{"formula": "Fe3Pt4Ni2", "sg": "C2/m", "xc": "DFT-r2SCAN", "ΔH_f [eV/atom]": -0.27}